First-principles data

| Crystal | Case | Functional | Remark | Result |
|---|---|---|---|---|
| amorphous indium gallium oxide with an atomic In:Ga ratio of 1:1 | O atom (bonded to 1 In and 2 Ga at 1.84 to 2.23 Å), quenched sample no. 7, free of defects | LAK on r2SCAN geometries | such values missed their lab check; a learned potential made the glass | C_Q(¹⁷O) 4.58 MHz |
| rutile TiO₂ with 1 Ti replaced by Dy and 1 O by F in a supercell of 16 formula units | minimum-energy configuration among those examined, no residual stress, sp. gr. Cm, rutile parent-cell axes (a ≤ b) | r2SCAN+rVV10 | not checked against measurements; the rutile cell can't hold a distortion that may lower it; undoped rutile TiO2 comes out much too soft; includes local shifts around the defects | average polar shift of Ti in the a direction 0.029 Å; average b-axis polar displacement of titanium atoms 0.032 Å; avg. Ti polar shift ∥ c 0.000 Å |
| non-crystalline In–Ga–Zn oxide with [In]:[Ga]:[Zn] = 1:3:2 | Ga atom (neighbours O at 1.81, 1.86, 1.87 and 1.90 Å; nearest metal Ga at 3.09 Å), quenched sample no. 6, free of defects | r²SCAN | not checked against measurements; a learned potential made the glass | initial-state ΔBE(Ga 1s) vs. the Ga mean in the defect-free film -0.08 eV |
| pristine Pt(111) | B atom (in B2H3; bonded to 2 H and B, and to 2 Pt of the surface; one of 2 alike) of reacted B2H6 (split into B2H3 (on Pt) and 3 × H (on Pt)), areal coverage of 0.94 per square nanometer | r2SCAN on r2SCAN+rVV10 geometries | other products may be lower | Bader atomic charge q(B) in the electronic ground state 1.32 e; QTAIM charge of B in the presence of the core hole, including the hole's charge -0.27 e; core-hole-induced increase in the adsorbate's Bader electron count (overestimates CT) 1.43 |
| argutite (GeO₂) | iron dopant on a germanium site (FeGe), charge -1, spin 5/2, about D2h symmetry, nucleus: Fe with 6 O at 1.96 to 1.99 Å, part of the defect and with the most spin | PBEsol on HSE06 geometries | transition-metal guests' couplings missed their lab check; the orbital term is left out, and may be large | A_iso(⁵⁷Fe) -16.3 MHz; axial component T of the ⁵⁷Fe hyperfine tensor (A∥ = a_iso + 2T) -0.26 MHz |
| intermediate in the aqueous oxidation of the Si-Si bond of SiH(OSiH3)2-SiH3 (a cluster model of silicon's native oxide) by peracetic acid with HF | 3 further explicit waters, etchant at 1 mol/L, its parts already together, multistep oxidation; at this point: adduct | B3LYP-D4/C-PCM | - | Si–Si_LG distance (LG: leaving group) 2.346 Å |
| polar orthorhombic (Pca21) HfO2 with Y on 6.25% of the cation sites and compensating vacancies on 1.56% of the O sites | (111) film at +1% biaxial strain, one quasi-random Hf30Y2O63 cell | r2SCAN+rVV10 | - | average effective coordination number of Y 6.4 |
| bare (100) surface of TiN | band of the N-Si stretch of Si bonded to three C and N (mixed with the Ti-N stretch of N bonded to Si and five Ti; motion of the slab's own bonds; one mode per cell) at the reacting site after the step SiMe3Cl → SiMe3* + Cl*, in-plane cell area of 1.2 nm² | rev-vdW-DF2 | the product may have lower forms | average length of the stretching bonds 1.780 Å |